First-principles data

interstitial H near the interface of SiO2 on Si0.75Ge0.25(110) strained to Si, 0.1 Å into the Si0.75Ge0.25 from interface 2, bonded to 1 O at charge +1, bonded to 1 Si at charge -1
functional: HSE
remark: one site in one model; shallow levels aren't counted; its depth differs with its charge
stable charge with the Fermi level at the VBM of Si0.75Ge0.25: 1 e
stable charge with the Fermi level at the CBM of Si0.75Ge0.25: -1 e